First-principles data

## CuNbO3 (P2_1/c), +2% equibiaxial strain in (001), other strain components zero
PBEsol results
median energy of the optical transitions: 3.079 eV
energy relative to the unstrained cell: 10.75 meV/atom
mean in-plane stress, positive in tension: 7.845 GPa

## ordered Mg0.5Cd0.5S0.5Te0.25Se0.25 (Pm)
mTASK results
median energy of the optical transitions: 8.000 eV

## CdF3Na (R3c), +2% strain applied along the [11-20] axis
r²SCAN results
median energy of the optical transitions: 12.75 eV
energy relative to the unstrained cell: 0.848 meV/atom
uniaxial stress, positive in tension: 1.096 GPa

## zincblende MgTe, -1.5% strain applied along the [111] axis
PBEsol results
median energy of the optical transitions: 4.863 eV
energy relative to the unstrained cell: 1.078 meV/atom
uniaxial stress, positive in tension: -0.628 GPa